- C on Se's site in free-standing monolayer InSe: rev-vdW-DF2 (remark: not checked against measurements) formation energy when neutral (from graphite and solid Se) 4.65 eV